Computed values

compound & symmetry & case & theory & remark & result \\
\hline
bare Mo(110) versus amorphous Si$_3$N$_4$ with 4.3 NH$_2$ and 4.3 NH per nm² & - & initial uptake of MoCl5 after the inhibitor 1-octanethiol (100 Pa; a layer with a one-molecule gap in each cell wherever it stays), precursor at 10 Pa & transition-state theory on r2SCAN+rVV10 (no better than guessing on published processes) & this method missed its lab check on sticking probabilities; first steps on ideal surfaces, not a film's selectivity; one patch of a glass that a learned potential made; the limits are for a further step that takes 1 s or no time; the slab has a lower form; this approach missed its lab check on selectivity; uptake on Mo(110) is rough; uptake on Si3N4 may be too high & lower bound on log10 of the ratio of uptake rates, Mo(110) to Si$_3$N$_4$, at 250 °C -1.3; upper limit of log10 of the uptake rate on Mo(110) over that on Si$_3$N$_4$ at 250 °C 0.0 \\
theta-aluminum(III) oxide & - & Hf$_{\mathrm{Al}}$, in its lowest form at each charge & DD-r2SCAN & the supercell may bias an open shell's anisotropy; not checked against measurements & lowest principal elastic dipole moment at charge 0 (positive sign: defect expands the lattice) 10.8 eV; median of the three elastic dipole tensor eigenvalues for the defect with charge 0 (positive when the crystal tends to expand) 16.4 eV; largest principal value of the elastic dipole tensor in charge state 0 (positive for lattice expansion) 20.9 eV \\
neutral Ti atom interacting with a neutral Re atom in vacuum & - & lowest electronic state found, positive if the Re end is positive & scalar-relativistic r2SCAN & - & dipole moment with the atoms 1.3 Å apart -3.88 D; dipole moment with the atoms 1.4 Å apart -3.87 D; dipole moment with the atoms 1.5 Å apart -3.78 D; dipole moment with the atoms 1.6 Å apart -3.70 D; dipole moment with the atoms 1.8 Å apart -3.19 D; dipole moment with the atoms 2 Å apart -3.15 D \\
Ti(N(CH3)2)3Cp adsorbed on Al-terminated γ-TiAl(110) & - & - & r2SCAN+rVV10//rev-vdW-DF2 & the same calculation in rev-vdW-DF2 missed its lab check on binding energies; the slab's lower magnetic state isn't used & Gibbs free energy change on adsorption (harmonic) at 200 °C and 10 Pa 0.51 eV; Gibbs free energy change on adsorption (harmonic) at 300 °C and 10 Pa 0.84 eV; Gibbs free energy change on adsorption (harmonic) at 400 °C and 10 Pa 1.16 eV \\
reaction NH2* + NH* → NH3* + N* on Mo/N-terminated β-Mo2N(001) & - & - & harmonic transition-state theory on RPBE//rev-vdW-DF2 & - & log₁₀(k$_1$/s⁻¹), forward step, per site with θ = 1 for each adsorbed reactant, T = 200 °C 4.3; log₁₀(k$_1$/s⁻¹), forward step, per site with θ = 1 for each adsorbed reactant, T = 300 °C 5.8; log₁₀(k$_1$/s⁻¹), forward step, per site with θ = 1 for each adsorbed reactant, T = 400 °C 6.9 \\
bare ruthenium(0001) & - & reaction RuCp2 → C10H9Ru* + H* (by C-H scission; RuCp2 = bis(cyclopentadienyl)ruthenium) at a full inhibitor layer of trimethoxy(propyl)silane (bound by Si(nPr)(OMe)3 → SiC6H15O3* + ½ H2; 1.9 per nm²), less one molecule per cell,, 1.57 nm² cell & optB88-vdW//r2SCAN+rVV10 & not checked against measurements; the top may be a constrained point on the way into the layer & apparent barrier (transition state vs. separated reactants) -0.39 eV; shift of the transition-state energy by the inhibitor, inhibited less uninhibited surface, each at its best site 1.17 eV \\
amorphous In-Ga-Zn oxide (In:Ga:Zn = 1:1:2) & - & O atom (bonded to 1 In, 1 Ga and 1 Zn; 3.03 Å from the defect) at an O vacancy holding one H (charge -1; as H on metal; the missing O was bonded to 1 In and 2 Zn; nearest metals Zn at 1.9 Å, Zn at 2.3 Å, Zn at 2.9 Å, In at 2.9 Å and Zn at 3.3 Å) & DFT-r2SCAN & such values missed their lab check; a learned potential made the glass; it may ionize in a larger cell; metals trap two of the electrons, and in HSE06 such forms are almost never as stable as charge +1; includes a lasting rearrangement of the glass & ¹⁷O quadrupolar coupling constant C_Q 4.11 MHz; asymmetry parameter of the nuclear quadrupole interaction 0.40 \\
the gas-phase ion-pair formation e⁻ + TaCl4(OSiH3) → TaCl4⁺ + SiH3O⁻ + e⁻ & - & - & ωB97M-V//ωB97X-D3(BJ) & not checked against measurements & reaction threshold energy from thermochemistry at 0 K 8.71 eV \\
dimer-reconstructed (100) face of Si$_{0.5}$Ge$_{0.5}$ with OH bound to each dimer's silicon atom and H to its germanium partner, alternating sides along the row & - & etch step (*Ge)(*GeH)(*Si)Si(OH) + HF(g) → (*Ge)(*GeH)(*Si)SiF + H2O(g) (HF replacing OH), at the Si that starts bonded to O at 1.66, Si at 2.36, Ge at 2.40 and Ge at 2.47 Å, whose 1.66 Å bond breaks, 1.22 nm² cell & HSE06-D3(BJ)//r2SCAN+rVV10 & not checked against measurements; one random arrangement of the alloy & adsorption energy E$_{ads}$ before reaction (negative = exothermic) -0.64 eV; E(separated products) − E(separated reactants) -0.36 eV; reaction energy ΔE$_r$ (free reactants to adsorbed products, desorption excluded) -0.64 eV; E$_{des}$ of the gaseous product 0.28 eV \\
amorphous InGaZnO4 (cooled at 3 K/ps) & - & H atom (neighbours Zn at 1.81 Å (which has 4 O), Zn at 1.94 Å (4 O); nearest O at 2.32 and 2.58 Å) with the most spin in its sphere at interstitial H (charge 0; as H on metal; nearest metals Zn at 1.8 Å, Zn at 1.9 Å, Ga at 2.5 Å, Zn at 2.8 Å and Ga at 3.2 Å) & DFT-r2SCAN & a learned potential made the glass; the structure isn't a minimum in HSE06; this form is never the stable one in HSE06 & s-orbital spin population in the atom's PAW sphere 0.202 electrons \\
dissociative electron ionisation of an isolated BH$_2$F molecule into BHF⁺, atomic hydrogen and 2 outgoing electrons & - & - & PBE0-D3(BJ)//ωB97X-D3(BJ) & not checked against measurements & reaction threshold energy from thermochemistry at 0 K 12.37 eV \\
wurtzite AlN & P63mc & Ta on Al's site, in its lowest form at each charge & DD-r2SCAN & not checked against measurements & relaxation volume of the defect with charge +1, electron chemical potential at the VBM 6.4 Å³; V$_{rel}$ (q = +1, E$_F$ = CBM) 13.4 Å³; change in formation energy per unit tensile biaxial strain in the (001) plane for charge state +1 with the Fermi level at the valence band maximum -113 meV/%; lowest slope of formation energy vs. tensile strain among defect orientations, uniaxial stress along [100], charge +1, Fermi level at the valence band maximum -61 meV/%; formation energy change per unit tensile strain under [100] uniaxial stress, highest value over orientations, q = +1, E$_F$ at the valence band maximum -30 meV/% \\